Computed values

| Crystal | Symmetry | Theory | net magnetization [μB per atom] |
|---|---|---|---|
| CoNiAl2 | P4/mmm | PBE | 0.2 |